Formula & Case & Theory & Remark & Segregation energy at the most favourable site relative to the corresponding bulk MoSi2 site, negative if bound [eV] \\
\hline
Mg substituting for Si at the (112)[1-10] symmetric tilt grain boundary in C11b MoSi2 & 1.22 solute atoms per nm² & PBEsol & not checked against measurements & -0.63 \\